Computed values

Cl-Si(100) (2×1, singly terminated dimer atoms) relative to a-SiO₂ at a surface OH coverage of 4.1 nm⁻², initial uptake of HfCl4 after the inhibitor (dimethylamino)trimethylsilane (100 Pa; a full layer wherever it stays), precursor at 10 Pa by transition-state theory on optB88-vdW//r2SCAN+rVV10 (no better than guessing on published processes) (remark: r2SCAN+rVV10 missed its lab check on sticking probabilities; first steps on ideal surfaces, not a film's selectivity; one patch of a glass that a learned potential made; the limits are for a further step that takes 1 s or no time; the slab has a lower form; this approach missed its lab check on selectivity; uptake on Cl-terminated Si is rough; uptake on SiO2 may be too high) → lower bound for the base-10 logarithm of the ratio of uptake rates on Cl-passivated Si versus SiO₂ at 150 °C -24.8, lower bound for the base-10 logarithm of the ratio of uptake rates on Cl-passivated Si versus SiO₂ at 250 °C -22.2, upper bound on log10 of the ratio of the uptake rate on Cl-terminated Si to that on SiO₂ at 150 °C -14.8, upper bound on log10 of the ratio of the uptake rate on Cl-terminated Si to that on SiO₂ at 250 °C -11.9